First-principles data

| formula | space group | system | theory | remark | density of states within about 0.4 eV of the Fermi level [states/eV per atom] |
|---|---|---|---|---|---|
| Ba2Pd6BSb | C2/m, monoclinic | neutral boron on the palladium site, 30-atom cell | r2SCAN | - | 0.438 |
| ZnGeAs2 | P-4m2, tetragonal | indium-for-germanium substitution, 1 in 8 | HSE06 | doubtful | 0.186 |